optB86b-vdW gives NbTlOI₄ (C2, monoclinic) a net moment of 0.0 μB/atom.
DFT (r2SCAN) gives NbZn3 (I4/mmm) a net moment of 0.0 μB/atom.
r²SCAN+rVV10 predicts that Cd₂HgSeS₂ (Imm2, orthorhombic) has a net moment of 0.0 μB/atom.
r²SCAN+U predicts that BiNiVO5 (P-1) has a net moment of 0.0 μB/atom.
DFT (r2SCAN) gives Hg₇Ca₂ (P3̄m1, trigonal) a net moment of 0.0 μB/atom.
hybrid DFT (HSE06) gives BeCd₃Te₄ (P4̄3m, cubic) a net moment of 0.0 μB/atom.
r²SCAN+rVV10 gives Cu₅S₄ (P3m1, trigonal) a net moment of 0.0 μB/atom.
DFT (r2SCAN) predicts that NbMg₃₂Bi₁₅O₇₂ (P3, trigonal) has a net moment of 0.0 μB/atom.